Computed values

ZrTi2NiPd3As4 (Pm) was studied in r²SCAN (remark: metallic, and in good metals electrons carry most of the heat), where its bulk over shear modulus equals 2.50, its longitudinal sound speed equals 5.19 km/s, its transverse sound speed equals 2.65 km/s, its mean sound speed equals 2.97 km/s, its Debye temperature equals 346 K and its minimum lattice thermal conductivity equals 0.90 W/(m K). Within r²SCAN, CsFeUN3 (P21/m) is found to have an electron mass (along b) of 7.2 m_e, an electron mass (at 15° from the normal to the ab plane) of 16 m_e and an electron mass (at 15° from a) of 38 m_e. C1 Ca1 Sn1 Y2 (P4/mmm) was studied in r²SCAN, where its states at the Fermi level per eV per atom of its element (Ca 3d) equals 0.047, its states at the Fermi level per eV per atom of its element (Y 4d) equals 0.12, its states at the Fermi level per eV per atom of its element (Sn 5s) equals 0.003, its states at the Fermi level per eV per atom of its element (Sn 5p) equals 0.034 and its states at the Fermi level per eV per atom of its element (C 2p) equals 0.079. Dy1 I1 O6 Sr1 (P-31c) was studied in r²SCAN, where its nearest neighbours (I–O) equals 1.88 Å, its nearest neighbours (Dy–O) equals 2.27 Å and its nearest neighbours (Sr–O) equals 2.55 Å. Within HSE, Cl5 In4 Li1 (I4/m) is found to have a computed band gap of 2.39 eV. Sr2ZnSi3 (Fmmm) was studied in r²SCAN, where its interband ε2 (0.5 eV) equals 15, its interband ε2 (0.75 eV) equals 17, its interband ε2 (1 eV) equals 15, its interband ε2 (1.25 eV) equals 13, its interband ε2 (1.5 eV) equals 7.9 and its interband ε2 (2 eV) equals 4.5. Within r²SCAN, Na1 O4 P1 Zn1 (P21/c) is found to have a bulk modulus of 52 GPa. Within r2SCAN+rVV10, C7H8N2S (P21/c) is found to have a distance to the next valence band of 0.00 eV. Within r²SCAN, ZrCoPt2 (I4/mmm) is found to have a states at Fermi level with spin-orbit coupling of 0.43 per eV per atom and a cohesive energy with spin-orbit coupling of 5.91 eV/atom. V9Ir (C2/m) was studied in r²SCAN, where its unscreened plasma energy of free electrons equals 4.79 eV, its least unscreened plasma energy over polarisations equals 4.52 eV, its lowest plasmon equals 10.89 eV, its plasmonic quality −ε1/ε2 at 633 nm equals 0.06, its sunlight absorbed by an opaque piece equals 36 % and its daylight through a 10 nm film equals 17 %. CaMn2As2 (I4/mmm) was studied in r²SCAN (remark: elastically unstable), where its elastic constant (C11) equals 114 GPa, its elastic constant (C12) equals 23.5 GPa, its elastic constant (C13) equals 29.0 GPa, its elastic constant (C33) equals 80.1 GPa, its elastic constant (C44) equals -7.6 GPa and its elastic constant (C66) equals 28.9 GPa. S4 Te2 Tl1 (C2) was studied in r2SCAN+rVV10, where its mean Bader charge (Tl) equals 0.66 e, its mean Bader charge (Te) equals 1.08 e and its mean Bader charge (S) equals -0.70 e. Within r2SCAN+rVV10, C13H9AlBCl6N (P-1) is found to have a nearest neighbours (H–C) of 1.08 Å, a nearest neighbours (C–C) of 1.37 Å, a nearest neighbours (N–C) of 1.38 Å, a nearest neighbours (N–B) of 1.50 Å, a nearest neighbours (B–Cl) of 1.72 Å and a nearest neighbours (Al–Cl) of 2.13 Å. Within r²SCAN, La2 Np1 O8 Tl1 (P2/m) is found to have a nearest neighbours (Tl–O) of 1.99 Å, a nearest neighbours (Np–O) of 2.01 Å and a nearest neighbours (La–O) of 2.44 Å. Sc4NiPt2Zn (R-3m) was studied in r²SCAN, where its mean Bader basin volume (Sc) equals 10.6 Å³, its mean Bader basin volume (Ni) equals 19.4 Å³, its mean Bader basin volume (Pt) equals 28.7 Å³ and its mean Bader basin volume (Zn) equals 19.3 Å³. Within r2SCAN+rVV10, H3 N1 O3 S1 (Pbca) is found to have an electron mass (along c) of 0.53 m_e, an electron mass (along a) of 0.54 m_e and an electron mass (along b) of 0.55 m_e. Within r2SCAN+rVV10, Cl6 In1 K1 Nb1 (P-31c) is found to have a formation energy of -1.61 eV per atom. Within r²SCAN, B3 Ba1 Cs1 O6 (P321) is found to have a formation energy of -2.73 eV per atom. Pd1 Rh3 Sb2 (Pmc21) was studied in r²SCAN, where its volume equals 16.5 Å³ per atom. (NH4)2Cu(PO3F)2·2H2O (C2/m) was studied in r2SCAN+U+rVV10, where its quadrupole coupling size (Cu) equals 133 MHz, its highest NQR line (Cu) equals 66.7 MHz, its field gradient Vzz (P) equals 7.61 ×10²¹ V/m², its field gradient's asymmetry (P) equals 0.14, its field gradient Vzz (F) equals 16.5 ×10²¹ V/m² and its field gradient's asymmetry (F) equals 0.00. Within r²SCAN, Ra2NpPuO6 (Fm-3m) is found to have a distance to the next valence band of its spin of 0.02 eV. Within r²SCAN, Ca2Au3InGe4 (P-4m2) is found to have a mean interband ε2 from 800 to 2500 nm of 26. C16H28Co2N2O22P4 (P-1) was studied in r2SCAN+rVV10, where its mean Bader basin volume (N) equals 13.3 Å³, its mean Bader basin volume (H) equals 3.6 Å³, its mean Bader basin volume (Co) equals 9.1 Å³, its mean Bader basin volume (C) equals 9.1 Å³, its mean Bader basin volume (P) equals 3.5 Å³ and its mean Bader basin volume (O) equals 16.3 Å³. Ir2 Pt1 Rh1 (P4mm) was studied in r²SCAN, where its states at Fermi level with spin-orbit coupling equals 1.02 per eV per atom and its cohesive energy with spin-orbit coupling equals 5.81 eV/atom.